Computed values

When a P42/mnm MgF2(110)/P63/mmc InGaO3(0001) stack is calculated with r2SCAN+rVV10, the work of separation is 0.49 J/m², the shortest distance across is 1.96 Å and the interface dipole is 1.53 eV.
We ran r2SCAN+rVV10 on a P-4m2 AlGaAs2(112) [zincblende (110)]/I-42d MgGeAs2(110) stack and found that its work of separation is 1.67 J/m², its shortest distance across is 2.41 Å and its interface dipole is 0.22 eV.
When Cr(110) on La2SiO5(−101) (X1 oxyorthosilicate structure) is calculated with r2SCAN+rVV10 (remark: this method failed a lab check: a work of adhesion's change between two substrates), the work of separation is 1.50 J/m², the work of adhesion (at most twice the metal's surface energy) is 1.50 J/m² and the contact angle is 121 degrees.
When a Pnma IrGe(001)/P4/nmm BiOBr(001) stack is calculated with r2SCAN+rVV10 (remark: this method failed a lab check: work of separation), the work of separation is 0.32 J/m².
When a Pm-3m HfRu(111)/R-3m RbDyS2(10-14) stack is calculated with r2SCAN+rVV10 (remark: this method failed a lab check: work of separation), the work of separation is 1.63 J/m².
When a Fm-3m Na2Se(110)/I-42m Cu2ZnSiTe4(110) stack is calculated with r2SCAN+rVV10, the work of separation is 0.68 J/m², the shortest distance across is 2.29 Å and the interface dipole is -0.65 eV.
We ran r2SCAN+rVV10 on a Pm-3n Mo3Ge(100)/Fd-3m LiGa(100) stack and found that its work of separation is 2.94 J/m², its shortest distance across is 2.48 Å and its contact potential is 0.29 eV.
We ran r2SCAN+rVV10 on Sn(100) on WSi2(110) (molybdenum disilicide structure) and found that its work of separation is 1.82 J/m², its work of adhesion (at most twice the metal's surface energy) is 1.19 J/m², its contact angle is 0 degrees and its spacing is 2.46 Å.